compound  case  functional  Wiberg bond index (WBI) for the W-O bond to the departing group  intrinsic atomic orbital partial charge on the central tungsten atom [e]  charge of the departing O atom in the intrinsic atomic orbital basis [e]
transition state in the aqueous cleavage of the W-O bond of WO2(OH)-OWO2OH (a cluster model of WO3) by acid hydrolysis with H3O⁺  3 further explicit waters, etchant at 1 mol/L, hydrolysis; at this point: W-O breaks  ωB97M-V/SMD//B3LYP-D4  0.04  2.09  -0.77